Computed values

We ran a mean-field microkinetic model on RPBE//rev-vdW-DF2 (worse than guessing on published processes) on the two-step (EtCp)2MoH2–HCOOH sequence for thermal ALD of Mo on Mo(110) (doses: 10 Pa for 2 s then 100 Pa for 10 s, with 5 s purges) (remark: this model missed its lab check; the precursor already loosens a ligand as it lands; the model has no sink for the precursor's carbon, so any that stays limits growth; saturation is unsure, as dense layers rebuild the surface; no growth of Mo, with solid Mo4O11 favoured; that may be false, as this functional puts deposition too far uphill) and found that its net areal density of Mo atoms added per cycle at 100 °C is 0.00 atoms/nm² and its net areal density of Mo atoms added per cycle at 200 °C is 0.11 atoms/nm². We ran a mean-field microkinetic model on RPBE//rev-vdW-DF2 (worse than guessing on published processes) on thermal ALD of MoSi2 on the Si-terminated (112) face of MoSi2 in its tetragonal structure (Mo(CO)6 pulse then SiH3N(CH3)2 pulse) (doses: 10 Pa for 2 s then 100 Pa for 10 s, with 5 s purges) (remark: this model missed its lab check; the model has no sink for the precursor's carbon, so any that stays limits growth; saturation is unsure, as dense layers rebuild the surface; no growth of MoSi2; that may be false, as this functional puts deposition too far uphill) and found that its net areal density of Mo atoms added per cycle at 400 °C is 0.00 atoms/nm² and its net areal density of Si atoms added per cycle at 400 °C is 0.00 atoms/nm². We ran a mean-field microkinetic model on rev-vdW-DF2 (worse than guessing on published processes) on thermal ALD of Mo3Si on Si-terminated Mo3Si(110) using MoF5, SiCl4 and H2 in sequence (doses: 10 Pa for 2 s then 100 Pa for 10 s then 100 Pa for 10 s, with 5 s purges) (remark: this model missed its lab check; growth from the precursor alone may be false; saturation is unsure, as dense layers rebuild the surface; no growth of Mo3Si; that may be false, as this functional puts deposition too far uphill; not yet steady; the outcome rests on a by-product's vapour pressure, which is very unsure) and found that its net areal density of Mo atoms added per cycle at 100 °C is 0.12 atoms/nm² and its net areal density of Si atoms added per cycle at 100 °C is 0.00 atoms/nm².